Calculated properties

crystal, symmetry, theory, remark, result, experiment
orthorhombic CaTiO3, Pnma, r2SCAN, -, crystal density 4.05 g/cc; E_hull (compound itself excluded from the hull) -32 meV/atom; crystal binding energy relative to isolated atoms 6.51 eV/atom, density 4 g/cm³
ScNb2C3, Pnma, r2SCAN, -, shear modulus 201 GPa; Young's modulus of elasticity 482 GPa, -
Ag₂HgSiTe₄, I-42m, r2SCAN+rVV10, -, r2SCAN Boltzmann-transport lattice thermal conductivity κl along the best-conducting direction at 300 K 0.48 W/m-K; increase in lattice thermal conductivity on isotopic purification at 300 K (dispersion-corrected r2SCAN) 0.6 %, -
Ca₂SiO₄, Fd-3m, Boltzmann equation in the hybrid HSE06, -, "coherence (tunnelling) conductivity normalised to total κL at 300 K (HSE06 + BTE) 6.03 %; ratio of maximum to minimum directional lattice thermal conductivity at 300 K from the Boltzmann transport equation with HSE06 1.00; κL along the lowest-κL direction (HSE06, 300 K) 8.10 W/m-K; mean frequency-normalised phonon linewidth at 300 K from HSE06 Boltzmann transport 2.22 %; direction-averaged lattice thermal conductivity κ_lat at 300 K from the HSE06 phonon BTE 8.06 W/m-K", -
La4HfN5, C2/m, r2SCAN, -, bulk modulus B0 129 GPa, -
Mn₃CrSe₆(11-20) surface, R-3, r2SCAN, -, surface energy γ 0.5 J/m^2, -
ordered MgSnAs₁.₅P₀.₅, C2, "AMSET without the carriers' screening of phonons (r2SCAN's bands fitted to HSE06's, with spin-orbit coupling)", -, "electron mobility at 600 K (AMSET) 508 cm²/Vs; thermoelectric power from AMSET for 10¹⁹ electrons/cm³ at 600 K -140 μV K⁻¹; AMSET-calculated n-type mobility at 600 K along the axis with the second-highest mobility 497 cm²/Vs; inverse electron lifetime due to polar phonons in the impurity-free crystal at 600 K 24.0 per ps; relative contribution of polar optical phonons to electron scattering in the pure crystal at 600 K 94 %; thermoelectric power factor (PF) anisotropy ratio, best/worst axis, with electron doping optimised for the best axis (AMSET, T = 600 K) 1.2", -
LaPd₄In₂, I4/mmm, "phonons alone in r2SCAN, at 300 K", -, "electron mean free path λ at 300 K (r2SCAN, with any SOC correction) 9.1 nm; phonon contribution to the electrical resistivity at 300 K at the r2SCAN level, with any spin-orbit coupling (SOC) correction included 15.66 μΩ-cm", -
stannite-type Cu₂HgSiTe₄, -, r2SCAN+rVV10, -, theoretical minimum direct band gap 0.34 eV, -
NiPtSi2, P21/m, "Eliashberg theory (on r2SCAN's linear response, with PBEsol's spin-orbit correction)", -, "r2SCAN electronic specific heat coefficient γ, including any spin-orbit correction 5.43 mJ/(mol K²); Tc (anisotropic Eliashberg, r2SCAN, any SOC correction included) 0.6 K; λe-ph 0.43; superconducting critical temperature Tc from the isotropic Eliashberg equations 0.6 K; intrinsic London penetration depth 51 nm; r2SCAN superconducting coherence length in the clean limit, including any spin-orbit correction 908 nm", -
1T-SiTe₂, -, "r2SCAN, for the best-conducting or the mean polarisation", above a zero of ε1 at 1.17 eV that is too damped to count, first plasmon energy Ep (best-conducting or mean polarisation) 17.67 eV, -
KMn₃O₆, Cm, r2SCAN+U, -, ΔHf -2.0 eV/atom, -
fcc Pr(331) surface, Fm-3m, r2SCAN+rVV10, -, work function 3.0 eV, Pr (P63/mmc): work function 2.7 eV (value at 0 K)
ordered Hf₀.₅Zr₀.₅O₂(001) surface, P2₁/c, r2SCAN, -, surface energy γ 1.5 J/m^2, -
La2NiO4, Cmce, r2SCAN+U, -, magnetic moment per atom 0.0 μB/atom, -
SbAsTe₃(100) surface, C2/m, r2SCAN+rVV10, -, IP 5.0 eV, -